{"compound": "ErAuAl", "space_group": "Pnma", "method": "r²SCAN", "CIELAB lightness L*": 78, "CIE a*": 2, "CIELAB b*": 9, "CIELAB chroma": 9}
{"compound": "orthorhombic Lu2O5Ti", "space_group": "No. 62", "method": "r²SCAN", "formation energy per atom [eV/atom]": -3.68}